DFT results

crystal, space group, theory, RPBE-calculated ΔE_ads(H) − ΔE_ads(OH) [eV]
ordered Hf0.25Zr0.75, P6_3/mmc, RPBE, 1.21